[DFT (LDA)] SnNi2Sc2Te (R3m) (remark: doubtful: the gap is so narrow that the bands may be inverted): m_e* = 0.75 m_e